Formula & Space group & Method & Average Bader volume of Mg [Å3] & Average Bader volume of Zn [Å3] & Average Bader volume of O [Å3] \\
\hline
Mg5O6Zn & C2/m & r²SCAN & 4.5 & 8.6 & 13.6 \\